1. a-In–Ga–Zn–O with cation ratio In:Ga:Zn = 1:4:1, Ga atom (with a share of the trapped electrons; neighbours O at 1.90, 1.91 and 1.93 Å; nearest metal In at 2.68 Å; 3.85 Å from the defect) at interstitial H (charge -1; as a hydroxyl; nearest metals Ga at 2.5 Å, In at 2.7 Å, In at 2.8 Å, In at 3.2 Å and Ga at 3.2 Å): HSE06 ΔSCF on r²SCAN geometries (remark: not checked against measurements; a learned potential made the glass; metals trap two of the electrons, and in HSE06 such forms are almost never as stable as charge +1; without the cell's charged background, about 0.2 eV higher per unit of positive charge) Ga 2p XPS binding energy shift vs. the mean over Ga atoms in the defect-free film -1.18 eV